MgPt3O6 in Cmmm, (021) surface by DFT-r2SCAN -> surface energy 1.4 J/m2
C2Sn2Zr3 in No. 164, compare: mixture by DFT-PBEsol -> volume in PBEsol 17.44 Å³ per atom, formation energy in PBEsol -0.768 eV per atom
MoP2Ru2Ti in No. 11, (100) face by PET-MAD, on structures that it relaxed and DFT didn't (remark: on (100), nearest to Ti) -> barrier to splitting gaseous N2 by a learned potential, which relaxed the structures 0.11 eV, barrier to splitting adsorbed N2 by a learned potential, which relaxed the structures 1.34 eV, transition-state energy for splitting N2 by a learned potential, which relaxed the structures 0.11 eV
AlN: AlN with 1 Sc and 2 H added, and 1 Al removed, in charge state +2, structure 8a1606 by our DFT code (PBEsol) -> energy from the start -0.04 eV
KIn3Cl4 in P21/m by r2SCAN+rVV10 -> calculated band gap 1.4 eV
Ba2In3La7O3 in No. 65 by DFT-PBE -> net magnetic moment 0.0 μB/atom
Hg3MoO6 in No. 5 by r2SCAN+rVV10 -> calculated band gap 0.8 eV
O2Sc2Se in No. 164, start: r²SCAN by G0W0@r2SCAN -> least direct gap by G0W0 from r2SCAN 3.45 eV, excess of the least direct gap over the band gap by G0W0 from r2SCAN 0.66 eV
Al3Th in No. 194 by DFT-r2SCAN -> density 6.13 g/cm³, energy above competing phases -37 meV/atom, cohesive energy 4.61 eV/atom, states at Fermi level 0.53 per eV per atom; vs observed: density 6.141 g/cm³ (X-ray density)
strained Si:Al (N_Al = 4×10¹⁴ cm⁻³, ε = +0.4%) by VASP (r2SCAN) (remark: the next with an even envelope) -> splitting to the next level 29.5 meV
GaLaRu in No. 62 by DFT-r2SCAN -> formation energy -0.5 eV/atom
CuLi3O2 in No. 72 by rev-vdW-DF2 -> volume 9 Å³/atom
AlSc2Zr in No. 139 by DFT-PBE -> density 4.06 g/cm³, energy above competing phases 52 meV/atom, cohesive energy 4.69 eV/atom, states at Fermi level 1.17 per eV per atom
Br6K3Sc in No. 146 by r2SCAN+rVV10 -> formation energy -2.0 eV/atom
10^19 cm⁻³ Li-doped ZnTe from growth at 900 °C and anion share 1 by HSE (33% exact exchange) defect and phase energies in mass action -> supersaturation -0.332 eV
wurtzite BeTe by r2SCAN+rVV10 -> net magnetic moment 0.0 μB/atom